crystal, symmetry, case, theory, remark, result
4H-SiC, -, "C-site Cl next to a vacant C site (Cl(C)–Va(C)), both defect sites at hexagonal (h) C positions, net magnetization 1 μB in charge state +2 and 0 μB in charge state +1, with charge state +2 in a metastable structure", HSE06, -, total mass-weighted distortion ΔQ (+2/+1) 1.40 amu^½ Å; maximum atomic displacement between charge states +2 and +1 0.22 Å
Si, -, "Ti in an interstitial position (Tiᵢ), overall spin moment 3 μB when the defect charge is +1, 2 μB when it is 0", DD-r2SCAN, this level is far from its measurements, total mass-weighted distortion ΔQ (+1/0) 0.66 amu^½ Å; maximum atomic displacement between charge states +1 and 0 0.03 Å
an O vacancy near the interface of amorphous SiO2 on amorphous InGaZnO4, -, "6.3 Å into the amorphous InGaZnO4 from interface 2, at a site bonded to 2 In + 2 Zn", HSE06, one site in one model; one charge is only metastable; the glass itself may hold the carrier; not converged with the cell's size; an unsure charge correction; a lower structure may be missing; this method missed its lab check; includes rebonding, mass-weighted distortion ΔQ (+2/0) 20.9 amu^½ Å
interstitial H near the interface of GeO2 on Ge(001), -, "1.7 Å into the amorphous GeO2 from interface 1, bonded to 1 O at charge +1, bonded to 1 H at charge -1", HSE06, "one site in one model; a metastable level; its rebonding leaves an atom further out short of a bond; the defect moves or rebonds away from this site; the H stays a proton, with its electrons on the stack's own atoms; its depth differs with its charge; this method missed its lab check; includes rebonding", mass-weighted distortion ΔQ (0/-1) 11.9 amu^½ Å
zinc-blende SiGe, F-43m, "C on Si's site next to a vacancy of Si, an ordered alloy, net spin 0 μB at charge 0 and 1 μB at charge -1", HISS, the same atoms are lower as another defect; the spin is unsure, total mass-weighted distortion ΔQ (0/-1) 2.54 amu^½ Å; maximum atomic displacement between charge states 0 and -1 0.23 Å
monoclinic HfO₂, P2₁/c, "O-site F next to H in an interstitial position (F(O)–Hᵢ), O site in a shell of 3 Hf, mean radius 2.08 Å, charge states +1 and 0 with net moments of 1 μB and 0 μB respectively, the +1 state being metastable", r²SCAN, one charge is never the lowest (negative U), total mass-weighted distortion ΔQ (+1/0) 3.79 amu^½ Å; maximum atomic displacement between charge states +1 and 0 0.86 Å
α-Al2O3, R-3c, "Ir on Al's site, net spin 2 μB at charge -2 and 1 μB at charge -3", DD-r2SCAN, one charge is never the lowest (negative U); the spin is unsure, total mass-weighted distortion ΔQ (-2/-3) 10.83 amu^½ Å; maximum atomic displacement between charge states -2 and -3 0.78 Å
beta-Si₃N₄, -, "C in an interstitial position (Cᵢ), total magnetic moment 1 μB for q = +1 and 2 μB for q = 0, metastable configuration at q = 0", HSE06, -, total mass-weighted distortion ΔQ (+1/0) 3.58 amu^½ Å; maximum atomic displacement between charge states +1 and 0 0.57 Å